Simulation summary

Crystal, Space group, Case, Functional, Remark, Result
K2 Nb1 O6 Ru1, #225, "neutral H interstitial defect (Hᵢ), 40-atom cell", AM05, -, electronic density of states near the Fermi level (within about 0.4 eV) 0.470 states/eV per atom
Co1 Mn3 Si1, #198, "(0 0 1) surface plane, 11.9 Å film", GGA-PBEsol, "doubtful: the cells may be in different spin or electronic states, so their differences needn't come from the stated change", E_surf 2.79 J/m^2
Ag2 Au2 Mg2 Sc1 Zr1, #115, "Hf substituting for Zr (HfZr), 1 in 4", r²SCAN, -, substitutional energy 0.18 eV
Al2 La1 Si2, #164, "neutral Si-site vacancy (VSi), 45-atom cell, from the pure elements", GGA-PBEsol, doubtful, ΔE_f 2.01 eV